Simulation summary

Compound  System  Functional  Remark  Result
gas-phase reaction e + MoF → Mo⁺ + F + 2e  -  B2GP-PLYP-D3(BJ)//ωB97X-D3(BJ)  not checked against measurements  thermodynamic threshold (T = 0 K) 11.81 eV
polar orthorhombic (Pca21) HfO2 with Ca on 3.12% of the cation sites and compensating vacancies on 1.56% of the O sites  (111) film at +2% biaxial strain, one quasi-random Hf31CaO63 cell  r2SCAN+rVV10  -  Ca effective coordination number 6.0; mean bond length of calcium atoms 2.313 Å; Hf effective coordination number 6.6; mean bond length of hafnium atoms 2.137 Å; O effective coordination number 3.4; mean bond length of oxygen atoms 2.140 Å
polar orthorhombic (Pca21) Hf0.5Zr0.5O2 with Ga on 6.25% of the cation sites and Ta on 6.25% of the cation sites  stress-free, one quasi-random Hf14Zr14Ga2Ta2O64 cell, single domain, axis 1 the long one and 3 along the polarization as counted from fluorite  r²SCAN  not checked against measurements  33 component of the piezoelectric strain tensor d -1.8 pm/V; 31 component of the piezoelectric strain tensor d -7.6 pm/V; 32 component of the piezoelectric strain tensor d -2.0 pm/V; 15 component of the piezoelectric strain tensor d -6.2 pm/V; 24 component of the piezoelectric strain tensor d 9.6 pm/V; thin-film piezoelectric coefficient d33,f along c, substrate-clamped -4.17 pm/V
H loss from adsorbed C2H5 to give C2H4* and H* on the Al/Ni termination of NiAl(110) after preadsorption of 4.3 CN/nm²  surface cell area 0.94 nm²  harmonic transition-state theory on RPBE//rev-vdW-DF2  the search may have missed a lower arrangement of the layer  log10 k_fwd (s⁻¹) at 200 °C 4.8; log10 k_fwd (s⁻¹) at 300 °C 6.2; log10 k_fwd (s⁻¹) at 400 °C 7.1; log10 of the site-normalized backward rate constant in s⁻¹ at unit coverages, 300 °C 8.9